Calculated properties

## the reaction BH3* → BH2* + H* on Rh(100)
optB88-vdW//rev-vdW-DF2 results
remark: the same calculation in rev-vdW-DF2 missed its lab check
forward activation barrier from the adsorbed reactant: 0.06 eV
saddle-point energy with respect to the gaseous reactant: -2.49 eV

## dissociation of adsorbed CH₃OH into adsorbed CH₃O and H on CO-precovered Ru(0001) (5.9 CO per nm²), in-plane cell area 1.02 nm²
rev-vdW-DF2 results
remark: this method missed its lab check on clean surfaces' barriers
forward activation barrier from the adsorbed reactant: 0.98 eV
reverse activation barrier from the separately adsorbed products: 1.51 eV
transition-state energy relative to that on the clean surface, both referenced to the gas phase: -0.06 eV

## reaction Al(CH3)2(Cp)* → Al(CH3)(Cp)* + CH3* on Al-terminated NiAl(100)
optB88-vdW//rev-vdW-DF2 results
remark: the same calculation in rev-vdW-DF2 missed its lab check; an adsorbate's ring lies on the surface, and has nearly left its metal
forward activation barrier from the adsorbed reactant: 0.49 eV

## dissociation of adsorbed CH₃CH₂I into adsorbed C₂H₅ and I on PF₃-precovered Mo(110) (3.6 PF₃ per nm²), in-plane cell area 1.12 nm²
r2SCAN+rVV10//rev-vdW-DF2 results
remark: the same calculation in rev-vdW-DF2 missed its lab check on clean surfaces' barriers; further bonds break past the saddle
forward activation barrier from the adsorbed reactant: 0.14 eV
reverse activation barrier from the separately adsorbed products: 2.33 eV
transition-state energy relative to that on the clean surface, both referenced to the gas phase: -0.35 eV

## the reaction HCOOH* → HCO* + OH* on Ir(111) precovered with 7.8 Cl per nm², 1.03 nm² cell
rev-vdW-DF2 results
remark: this method missed its lab check on clean surfaces' barriers; the layer rearranges into a higher form than its reference, and a lower one may exist; the search may have missed a lower arrangement of the layer
forward activation barrier from the adsorbed reactant: 1.06 eV
reverse activation barrier from the separately adsorbed products: 0.37 eV
saddle-point energy with respect to the gaseous reactant: 0.77 eV

## Al(CH₃)₂Cl* scission to Al(CH₃)₂* + Cl* on Al-terminated RuAl (100) precovered by 5.6 Cl nm⁻², in-plane cell area 1.07 nm²
RPBE//rev-vdW-DF2 results
remark: the search may have missed a lower arrangement of the layer; only an estimate, as no saddle converged
forward activation barrier from the adsorbed reactant: 1.01 eV
transition-state energy relative to that on the clean surface, both referenced to the gas phase: 1.35 eV

## C5H7O2* (acac) → CH₃CCHC(CH₃)O* + O* on mixed Co/Si-terminated CoSi₂(110), acac: acetylacetonate
r2SCAN+rVV10//rev-vdW-DF2 results
remark: the same calculation in rev-vdW-DF2 missed its lab check
forward activation barrier from the adsorbed reactant: 0.56 eV